Computed values

With r²SCAN+SOC, we obtain for tetragonal TiIr₃Ga₂ (space group P4/mmm) (under 5 GPa) a V/N of 13.9 Å³/atom.
Calculations on V2CrSi6 (space group C222) (+3% biaxial strain in the (100) plane) with r2SCAN yield a V/N of 12.8 Å³/atom.
With LDA, we obtain for V2CrMo (space group P4/mmm) a V/N of 12.7 Å³/atom.
With PBEsol, we obtain for tetragonal CoNi₈ (space group I4/mmm) a V/N of 10.4 Å³/atom.